Computed values

amorphous-phase InGaZnO4, O atom (bonded to 1 In, 2 Ga and 1 Zn at 1.97 to 2.20 Å), no defects, quench #3 | r2SCAN with semicore states (remark: such values missed their lab check; a learned potential made the glass) | C_Q (e²qQ/h) of ¹⁷O: 1.93 MHz